Computed values

formula, space group, case, method, remark, result
Cu1 Ni1 Si1 Sr1, "P-6m2, #187", -, SCAN, -, "near-Fermi-level density of states (DOS, window half-width ≈ 0.2 eV) 0.440 states/eV per atom"
Cu1 Sc1 Si1, "P-62m, #189", -, PBEsol, -, ρ(300 K) 26.2 μΩ·cm
C3 N6 Y2, "C2/m, #12", (001) plane strained biaxially by -1.2%, r²SCAN, -, theoretical electronic band gap 2.73 eV
Ir1 Ru3, "Pmm2, #25", -, LDA, doubtful, Fermi velocity averaged over the Fermi surface 5.699 10⁵ m/s